Simulation summary

- beta-Ga2O3, Mg-Fe pair (Mg_Ga–Fe_Ga), charge-state-specific ground-state geometry: DD-r2SCAN (remark: the supercell may bias an open shell's anisotropy; not checked against measurements) dE_f/dε for biaxial strain in the (001) plane, tension positive, q = 0 -41 meV/%, dE_f/dε (uniaxial stress ∥ [100], tensile ε > 0, q = 0) -41 meV/%